{"formula": "VW5Mo6", "sg": "Immm, no. 71", "xc": "r2SCAN", "volume per atom [Å^3/atom]": 16}
{"formula": "CaNiSiO4·H2O", "sg": "Cc, no. 9", "xc": "r²SCAN+U", "volume per atom [Å^3/atom]": 11}
{"formula": "Cs4EuBr6", "sg": "R-3c, no. 167", "xc": "r²SCAN+rVV10", "density-of-states mass of conduction electrons [m_0]": 0.26, "N_c at 300 K [cm⁻³]": 3.2e+18, "energy offset of the next same-spin conduction band [eV]": 0.62, "E_CBM(opposite spin) − E_CBM [eV]": 0.06, "hole density-of-states effective mass [m_0]": 41, "effective density of states at the valence band edge at 300 K [cm⁻³]": 6.6e+21}
{"formula": "ZrW6Mo", "sg": "P4/mmm, no. 123", "xc": "r2SCAN", "DOS(E_F) [per eV per atom]": 0.41}
{"formula": "Cs6H2Br3Cl", "sg": "C2/m, no. 12", "xc": "r²SCAN+rVV10", "mean Bader charge on cesium atoms [e]": 0.81, "mean Bader charge on hydrogen atoms [e]": -0.77, "mean Bader charge on bromine atoms [e]": -0.83, "mean Bader charge on chlorine atoms [e]": -0.85}
{"formula": "TaMnPt14", "sg": "P4/mmm, no. 123", "xc": "r2SCAN", "size of the spin moment per manganese atom with spin-orbit interaction included [μ_B]": 4.06}
{"formula": "Sr3AuAl3Si2", "sg": "P-62m, no. 189", "xc": "r2SCAN", "density of states at the Fermi level with spin-orbit coupling [per eV per atom]": 0.14}
{"formula": "PdPtBi2", "sg": "P-3m1, no. 164", "xc": "r2SCAN", "orbital-resolved DOS at E_F for Pd 4d (eV⁻¹ per Pd atom)": 0.38, "orbital-resolved DOS at E_F for Pt 5d (eV⁻¹ per Pt atom)": 0.37, "orbital-resolved DOS at E_F for Bi 6s (eV⁻¹ per Bi atom)": 0.055, "orbital-resolved DOS at E_F for Bi 6p (eV⁻¹ per Bi atom)": 0.52}
{"formula": "BaSnS3", "sg": "C2/c, no. 15", "xc": "r²SCAN+rVV10", "occupation n_5p per Ba atom": 6.0, "barycentre of the filled part of the Ba 5p band referenced to the valence band edge E_v [eV]": -12.51, "occupation n_5s per Sn atom": 1.2, "barycentre of the filled part of the Sn 5s band referenced to the valence band edge E_v [eV]": -7.99, "occupation n_5p per Sn atom": 2.0, "occupation n_3p per S atom": 4.9}
{"formula": "Cs2TiI4", "sg": "Fmmm", "xc": "r²SCAN+U+rVV10", "density-of-states mass of conduction electrons [m_0]": 3.6, "N_c at 300 K [cm⁻³]": 1.7e+20, "energy offset of the next same-spin conduction band [eV]": 0.54, "m_h [m_0]": 3.9, "hole density-of-states effective mass [m_0]": 5.1, "effective density of states at the valence band edge at 300 K [cm⁻³]": 2.9e+20}
{"formula": "MgZnSn", "sg": "P6_3mc, no. 186", "xc": "r2SCAN", "density of states at the Fermi level with spin-orbit coupling [per eV per atom]": 0.24}
{"formula": "Na4(O2)3", "sg": "Cc, no. 9", "xc": "r2SCAN", "ΔH_f [eV atom⁻¹]": -1.0}
{"formula": "Sr5Au2N2", "sg": "C2/m, no. 12", "xc": "r²SCAN+rVV10", "C11 [GPa]": 61.1, "C12 [GPa]": 32.2, "C13 [GPa]": 16.6, "C22 [GPa]": 43.7, "C23 [GPa]": 29.8, "C33 [GPa]": 48.2}
{"formula": "Pr2Zr2O5Se2", "sg": "I4/mmm, no. 139", "xc": "r²SCAN shifted to the HSE06 gap", "n(E ⊥ c) at 589 nm": 2.40, "c-axis refractive index at 589 nm": 2.37}
{"formula": "NH4BH4", "sg": "Pma2, no. 28", "xc": "r²SCAN+rVV10", "mean atoms-in-molecules (AIM) basin volume for N [Å3]": 14.7, "mean atoms-in-molecules (AIM) basin volume for H [Å3]": 6.1, "mean atoms-in-molecules (AIM) basin volume for B [Å3]": 3.6}
{"formula": "C12H12AlCl2N", "sg": "P21", "xc": "r²SCAN+rVV10", "density-of-states mass of conduction electrons [m_0]": 8.2, "N_c at 300 K [cm⁻³]": 5.9e+20, "energy separation between the two lowest conduction bands [eV]": 0.00, "hole density-of-states effective mass [m_0]": 23, "effective density of states at the valence band edge at 300 K [cm⁻³]": 2.7e+21, "energy separation between the two highest valence bands [eV]": 0.00}
{"formula": "TiNiRhIn", "sg": "F-43m, no. 216", "xc": "r2SCAN", "mean atoms-in-molecules (AIM) basin volume for Ti [Å3]": 10.0, "mean atoms-in-molecules (AIM) basin volume for Ni [Å3]": 14.3, "mean atoms-in-molecules (AIM) basin volume for Rh [Å3]": 19.5, "mean atoms-in-molecules (AIM) basin volume for In [Å3]": 15.8}
{"formula": "MgHfTeO6", "sg": "P-31c, no. 163", "xc": "r²SCAN shifted to the HSE06 gap", "n(E ⊥ c) at 589 nm": 1.97, "c-axis refractive index at 589 nm": 1.84}
{"formula": "Ni3FeSn2(PO4)6", "sg": "R3, no. 146", "xc": "HSE06", "largest unsigned sphere-projected magnetic moment among iron sites [μ_B]": 3.98, "largest unsigned sphere-projected magnetic moment among nickel sites [μ_B]": 1.83}
{"formula": "Fe2Pd9Cu", "sg": "P4/mmm", "xc": "r2SCAN", "mean atoms-in-molecules (AIM) basin volume for Fe [Å3]": 10.7, "mean atoms-in-molecules (AIM) basin volume for Pd [Å3]": 15.4, "mean atoms-in-molecules (AIM) basin volume for Cu [Å3]": 11.5}
{"formula": "Rb2MoIBr5", "sg": "I4mm, no. 107", "xc": "HSE06", "calculated energy gap [eV]": 1.1}
{"formula": "La6PdCl11", "sg": "C2/m", "xc": "r²SCAN+rVV10", "density-of-states mass of conduction electrons [m_0]": 2.5, "N_c at 300 K [cm⁻³]": 1e+20, "energy offset of the next same-spin conduction band [eV]": 0.16, "E_CBM(opposite spin) − E_CBM [eV]": 0.14, "m_h [m_0]": 2.3, "hole density-of-states effective mass [m_0]": 3.2}
{"formula": "K2CdBrCl3", "sg": "Immm, no. 71", "xc": "r²SCAN+rVV10", "conduction-band effective mass [m_0]": 0.51}
{"formula": "Ba3LaRh2O9", "sg": "P-3m1, no. 164", "xc": "r2SCAN", "spontaneous magnetization [T]": 0.16, "spin polarization of the density of states at the Fermi level [%]": -100}